First-principles data

r²SCAN predicts that an O vacancy near the interface of HfO2/SiO2 on Si(001) (2.6 Å into the amorphous SiO2 from interface 3, the second interface of SiO2 with HfO2, at a site bonded to 1 Hf + 1 Si) (remark: one site in one model; the same calculation in HSE06 missed its lab check) has an energy of the +2/0 charge transition level above the valence-band maximum of silicon of 0.07 eV.

HISS gives a Si vacancy near the interface of SiO2 on Si(110) (6.7 Å into the Si from interface 1, at a site bonded to 4 Si) (remark: one site in one model; one charge is only metastable; a nearby site is lower; a lower state of another sort isn't counted; the same calculation in HSE06 missed its lab check) an energy of the +2/+1 charge transition level above the valence-band maximum of silicon of -0.14 eV.

HSE06 predicts that a silicon dangling bond back-bonded to three silicon atoms near the interface of HfO2 with Si(001) (0.6 Å deep in Si, interface 1, top HfO2/Si(001) interface) (remark: one site in one model; a nearby site is lower; a lower state of another sort isn't counted; this method failed its lab check) has an energy of the +1/0 charge transition level above the valence-band maximum of silicon of 0.05 eV.

HSE06 predicts that a Si monovacancy near the interface between Si3N4 and Si(001) (located in Si, interface 1 at a distance of 3.8 Å) (remark: one site in one model; a metastable level; includes a wider rearrangement of the stack; this method missed its lab check) has an energy of the +2/+1 charge transition level above the valence-band maximum of silicon of 0.17 eV.

HISS gives V_N near the Si4O5N2/Si(001) interface (a-Si4O5N2 side, 1.0 Å from interface 2, site with 3 Si nearest neighbors) (remark: one site in one model; the defect moves or rebonds away from this site; the same calculation in HSE06 missed its lab check) an energy of the +1/0 charge transition level above the valence-band maximum of silicon of 0.60 eV.

r²SCAN predicts that an O vacancy near the interface in Hf0.5Zr0.5O2/SiO2/Si(001) (3.7 Å into the amorphous Hf0.5Zr0.5O2 from interface 3, the second interface of SiO2 with Hf0.5Zr0.5O2, at a site bonded to 2 Hf + 1 Zr) (remark: one site in one model; a lower structure may be missing; the same calculation in HSE06 missed its lab check) has an energy of the +2/0 charge transition level above the valence-band maximum of silicon of 0.35 eV.